DFT results

[r2SCAN+rVV10] polar orthorhombic (Pca21) HfO2 with Ca on 3.12% of the cation sites and compensating vacancies on 1.56% of the O sites, (001) film at +2% biaxial strain, one quasi-random Hf31CaO63 cell, uniform polarization reversal with the polar and spacer layers swapping roles: volume per cation site (TS) = 34.39 Å^3, theoretical energy band gap (at the transition state) = 4.20 eV
[ωB97M-V/SMD//B3LYP-D4] SiH(GeH3)2-SiH3/H2O etch reaction (SiGe cluster model, Si-Si bond breaking, aqueous), pure water, 3 explicit water molecules added, direct reaction, no adduct formed (remark: this method missed its lab check): Gibbs free energy of the reactant complex relative to the separated reactants at 25 °C = 19.9 kJ mol⁻¹, G_TS1 − ΣG(isolated reactants) at 25 °C (forming Si–O and breaking Si–Si with H transfer) = 148.3 kJ mol⁻¹, G(intermediate) − G(separated reactants) at 25 °C (bond broken, new group on the center) = 130.8 kJ mol⁻¹, ΔG of the product complex vs. separated reactants (25 °C) = -39.0 kJ mol⁻¹
[r²SCAN] YGe3 (Cmcm), r2SCAN-relaxed structure, c < a < b: ballistic conductance per unit area across the (001) plane = 0.565 ×10¹⁵ S/m², ballistic conductance per unit area across the (100) plane = 0.546 ×10¹⁵ S/m², ballistic conductance per unit area across the (010) plane = 0.226 ×10¹⁵ S/m², ballistic conductance per unit area across the (110) plane = 0.540 ×10¹⁵ S/m², ballistic conductance per unit area across the (101) plane = 0.525 ×10¹⁵ S/m², ballistic conductance per unit area across the (011) plane = 0.558 ×10¹⁵ S/m²
[r2SCAN+rVV10] amorphous SiO2 after drying, with 1.4 free OH/nm² and exposed, strained Si centers, Cl atom (bonded to Al, and to Si of the surface) of intact adsorbed AlMe2Cl, at a coverage of 0.69/nm² (remark: one small patch, and a learned potential made the glass; the surface is metastable, as it has a lower form; at best metastable, as a reacted form is lower): bond length d(Cl-Al) = 2.34 angstrom, Cl–Si bond length to the surface = 2.19 angstrom, height relative to the topmost heavy atom of the surface before adsorption = 0.5 angstrom
[r2SCAN+rVV10] CO on NH-terminated θ-TaN(0001), a complete NH layer occupying the next N sites, molecular adsorption, coverage 1.12 nm⁻² (remark: an idealized termination; a bond of the surface opens): surface distortion energy = 2.31 eV, adsorbate deformation energy = 0.10 eV, adsorbate-surface interaction energy E_int at the adsorbed geometry = -3.38 eV, non-local van der Waals contribution to the adsorption energy = -0.17 eV, ΔE_ZPE on adsorption = 0.12 eV, maximum adsorbate vibrational wavenumber (harmonic approximation) = 2268 1/cm
[HSE06 on r2SCAN+rVV10 geometries] zinc blende Ga0.75Sc0.25N with Al on 25% of the cation sites, stress-free, one quasi-random Ga24Sc12Al12N48 cell (remark: not checked against measurements): energy relative to the wurtzite-type (B4) structure = 63.5 meV per formula unit
[r2SCAN + Boltzmann transport with a constant mean free path] Pd5CdP (P4/mmm), r2SCAN structure (remark: this method missed its lab check; the mean Hall coefficient's sign depends on the scattering that is assumed): ordinary low-field Hall coefficient RH for B ∥ a at 295 K (negative for electrons) = 3.57 ×10⁻¹⁰ m³/C, 295 K low-field ordinary Hall coefficient (B along c, electrons negative, holes positive) = -0.213 ×10⁻¹⁰ m³/C, direction-averaged ordinary low-field Hall coefficient RH at 295 K (negative for electrons) = 2.31 ×10⁻¹⁰ m³/C
[r²SCAN] interstitial O2 in amorphous InGaZnO_x (In:Ga:Zn = 3:2:1), charge -1, as a superoxide ion, with O bonded to Ga at 2.12 Å, In at 2.45 Å, and O bonded to In at 2.33 Å (remark: a learned potential made the glass): d(O–O) = 1.321 angstrom, highest harmonic vibrational frequency of the defect atoms (host fixed) = 1186 1/cm, mean Bader charge on those oxygen atoms = -0.41 e
[r²SCAN] monoclinic Ga2O3, (In_Ga–Ga_i) defect complex, charge state +1, at the Ga site coordinated by 6 O at 1.94–2.07 Å (remark: such values missed their lab check): O 1s initial-state CLS (binding-energy scale, perfect-crystal reference) of one atom at a distance of 3.3 Å from the defect centre = 1.16 eV, O 1s initial-state CLS (binding-energy scale, perfect-crystal reference) of one atom at a distance of 3.4 Å from the defect centre = 0.62 eV, O 1s initial-state CLS (binding-energy scale, perfect-crystal reference) of one atom at a distance of 3.6 Å from the defect centre = 0.76 eV, O 1s initial-state CLS (binding-energy scale, perfect-crystal reference) of one atom at a distance of 4.1 Å from the defect centre = 0.08 eV, O 1s initial-state CLS (binding-energy scale, perfect-crystal reference) of one atom at a distance of 4.2 Å from the defect centre = 0.16 eV
[ωB97M-V/SMD//B3LYP-D4] aqueous reaction of the OH⁻ ion with TaO(OH)2-NHTaO(OH)2 (a model cluster for the oxidised surface of tantalum nitride) that breaks the Ta–N bond, with 3 extra water molecules treated explicitly, 1 mol L⁻¹ etchant, via hydrolysis (remark: this method missed its lab check; the metal has fewer neighbors than in many solids, so may react far more easily than its film; the metal may hold too few waters; ωB97M-V's barriers on metals are below measured ones; forms with a further bridge, which can be much lower, were left out): gas-phase electronic contribution to ΔG‡ at 25 °C = 35.0 kJ mol⁻¹, continuum solvation term of the activation Gibbs energy ΔG‡ at 25 °C = 12.3 kJ mol⁻¹, contribution of the zero-point energy change to the free energy of activation at 25 °C = -11.2 kJ mol⁻¹, thermal enthalpy part of the Gibbs energy barrier at 25 °C = 0.3 kJ mol⁻¹, ΔG‡ − ΔH‡ at 25 °C (entropic term, −TΔS‡) = -1.5 kJ mol⁻¹
[PBEsol on rescaled r2SCAN geometries] Ir (Fm-3m), self-supporting film (orientation (111), thickness 0.44 nm), 2 ML thick (remark: not checked against measurements): E − E_bulk per atom at 0 K = 1.076 eV per atom, excess energy normalized by the nominal surface area at 0 K = 2.71 J/m2
[transition-state theory on r2SCAN+rVV10 with PBEsol's prefactor] isolated Rh(ads) at step B (triangular microfacet) of Ru(0001) (remark: this method missed its lab check on barriers; the program warned about an electronic state; the slab's magnetism may be an artefact): k_terrace per path for hopping (T = 25 °C) = 25000 s⁻¹, k_terrace per path for hopping (T = 100 °C) = 1.1e+06 s⁻¹, k_terrace per path for hopping (T = 250 °C) = 8e+07 s⁻¹, k_terrace per path for hopping (T = 400 °C) = 8.7e+08 s⁻¹
[r2SCAN+rVV10] tetragonal (P42/nmc) Hf0.5Zr0.5O2 with Mg on 6.25% of the cation sites and compensating vacancies on 3.12% of the O sites, clamped to the polar phase's (111) plane at 0% biaxial strain, in its own lowest orientation, one quasi-random Hf15Zr15Mg2O62 cell (remark: this method missed its lab check; the tetragonal cell is distorted, and is tetragonal only on average): average low-frequency dielectric constant at constant strain = 31.9, clamped out-of-plane static dielectric constant, with the fourfold axis tilted about 55° from the normal = 31.1, lowest principal static dielectric constant at constant strain = 20.5, middle principal static relative permittivity at fixed strain = 33.7, highest principal component of the static clamped-strain permittivity = 41.4
[transition-state theory on r2SCAN+rVV10] W (110), bare, reaction Hf(NMe2)4 → C8H23HfN4* + H* (by C-H scission; Hf(NMe2)4 = tetrakis(dimethylamido)hafnium) at a full inhibitor layer of (diethylamino)trimethylsilane (bound by SiMe3(NEt2) → SiC7H18N* + ½ H2; 2.0 per nm²), 10 Pa gas pressure, 1.48 nm² cell (remark: not checked against measurements; an unconfirmed saddle; assumes that the H is carried off; the inhibitors move aside, over an unknown barrier; with estimated vibrations): base-10 logarithm of the per-site net rate in s⁻¹ at 150 °C, assuming no competing reactions = -13.1, base-10 logarithm of the per-site net rate in s⁻¹ at 250 °C, assuming no competing reactions = -11.9, base-10 logarithm of the per-site net rate in s⁻¹ at 350 °C, assuming no competing reactions = -11.1
[HSE06 on r2SCAN geometries] a-In-Zn-O (cation ratio In:Zn = 1:1), O atom (bonded to 4 Zn at 1.93 to 2.04 Å), non-defective cell, melt-quench realization 3 (remark: such values missed their lab check; a learned potential made the glass): ¹⁷O QCC (C_Q) = 2.47 MHz
[transition-state theory on rev-vdW-DF2//r2SCAN+rVV10] clean (0001)-oriented β-Si3N4 slab, etch step CF4(g) → CF2 (on 1 N) + 2 F (each on 1 Si) (CF4 breaking its C-F bond), 1.50 nm² surface cell (remark: not checked against measurements; the surface is metastable, as it has a lower form): log10(rate/s⁻¹) per free site, from the gas at 1 Torr and 25 °C = -0.5, log10(rate/s⁻¹) per free site, from the gas at 1 Torr and 250 °C = 0.9, log10(rate/s⁻¹) per free site, from the gas at 1 Torr and 600 °C = 1.9, log10 of the first-order rate constant in s⁻¹ for reaction of the adsorbed reactant at 25 °C = 7.4, log10 of the first-order rate constant in s⁻¹ for reaction of the adsorbed reactant at 250 °C = 10.0